Computed values

According to PBE, the (11-20) surface of RbLaCl4 [R-3m] (7.6 Å film) has an ionization potential (IP) of 7.09 eV.
At the PBE level, K2AgInCl6 [#225] (remark: doubtful: it includes the strain energy of another functional's geometry) shows a formation enthalpy of -1.35 eV/atom.
At the MS2 level, a (001) slab of Ga2Al2GeO8 [#12] (7.6 Å thick film) shows an ionization potential (IP) of 6.91 eV.
According to PBEsol, a (010) slab of HfMoP2 [#44] (6.8 Å thick film) has a WF of 4.69 eV.
At the r2SCAN level, CdIn2Se3S [#1] shows a crystallographic density D_x of 5.069 g/cm3, an average distance from each atom to its closest neighbor of 2.548 Å, a cell parameter a of 5.877 Å, a b lattice parameter of 5.907 Å, a c-axis length of 7.094 Å and a mean Se–neighbor distance (3 nearest neighbors) of 2.625 Å.
At the RPBE level, W substituting for Mo in MoReS2Te2 [Imm2] (1 in 4) (remark: doubtful: it includes the strain energy of another functional's geometry) shows an energy of substitution of 0.47 eV.
At the HSE06@PBE level, a (110) slab of diamond (carbon) (hydrogen-terminated film, 6.3 Å thick) shows a calculated band-gap energy of 3.02 eV. Experimentally, bulk C (diamond, Fd-3m) has a band gap of 5.48 eV (0 K).
At the r2SCAN level, a (101) slab of defect stannite zinc thiogallate (9.3 Å thick film) shows an ionization potential (IP) of 6.59 eV.
According to PBE, NiCu6 [#12] has a shortest interatomic contact of 2.528 Å.
According to PET-OMat-S (machine-learned potential), the (001) surface of MnP-type NiSi [Pnma] (5.6 Å film) has a surface energy of 1.79 J m⁻².
According to revPBE+D3, a (11-20) slab of MgZnSe2 [#156] (10.4 Å thick film) (remark: doubtful: it includes the strain energy of another functional's geometry) has a surface energy of 0.60 J m⁻².
According to r2SCAN, a (001) slab of clinoenstatite-type magnesium metagermanate (10.2 Å thick film) has an ionization potential (IP) of 6.65 eV.